Simulation summary

A neutral titanium-on-tantalum antisite (Ti_Ta) (next to 12 Co and 4 Ta) in intermetallic TiTa3Co8 in P-4m2, #115 (24-atom host supercell) was studied in r²SCAN+rVV10, where its density of states within about 0.4 eV of the Fermi level equals 1.121 states/eV per atom, its spin polarisation near the Fermi level equals 1.07 %, its net spin moment of the cell equals 21.39 μB and its largest spin moment on one atom equals 1.479 μB.